DFT results

## MnAl2TiO6 (R3), +1% biaxial strain in the (0001) plane
r2SCAN results
remark: not the ground state
net magnetic moment μ: 0.50 μB per atom

## AgCrTeF2 (P4/mmm), spins up-up-down
SCAN+rVV10 results
net magnetic moment μ: 0.23 μB per atom